First-principles data

Calculations on a sheet of BaSbSe2F in P21/c (2 layers) with HSE06+D3 yield an electron affinity of 4.04 eV.
With DFT-HSE06, we obtain for a 2D form of GeTe in P2₁2₁2₁, no. 19 (1 ML) an electron affinity of 3.45 eV. In the lab, GeTe (R3m) shows an electron affinity of 4.2 eV (2e+20 carriers per cm³, from Al-Al2O3-GeTe junction, tunnelling).